Compound & Space group & Theory & Result \\
\hline
Cs4SeF2 & Cmcm & r2SCAN+rVV10 & density of states effective mass for electrons 0.42 m₀; effective DOS N$_c$ (T = 300 K) 6.9e+18 per cm³; energy offset of the second conduction band from the first 0.48 eV; hole effective mass 3.6 m₀; valence-band density-of-states effective mass 7.4 m₀; effective valence band density of states (300 K) 5e+20 per cm³ \\
AgBi$_2$O$_3$F & No. 11 & r2SCAN+rVV10 & density of states effective mass for electrons 0.97 m₀; effective DOS N$_c$ (T = 300 K) 2.4e+19 per cm³; energy offset of the second conduction band from the first 0.77 eV; hole effective mass 1.2 m₀; valence-band density-of-states effective mass 1.5 m₀; effective valence band density of states (300 K) 4.5e+19 per cm³ \\
Bi$_6$ZrO$_8$(PO$_4$)$_2$ & No. 5 & r2SCAN meta-GGA & density of states effective mass for electrons 0.70 m₀; effective DOS N$_c$ (T = 300 K) 1.5e+19 per cm³; energy offset of the second conduction band from the first 0.50 eV; hole effective mass 3.2 m₀; valence-band density-of-states effective mass 3.8 m₀; effective valence band density of states (300 K) 1.9e+20 per cm³ \\
LiYI$_3$ & No. 11 & r2SCAN+rVV10 & density of states effective mass for electrons 2.4 m₀; effective DOS N$_c$ (T = 300 K) 9.1e+19 per cm³; energy distance to the next-lowest conduction band with the same spin orientation 0.05 eV; hole effective mass 5.1 m₀; valence-band density-of-states effective mass 4.6 m₀; effective valence band density of states (300 K) 2.5e+20 per cm³ \\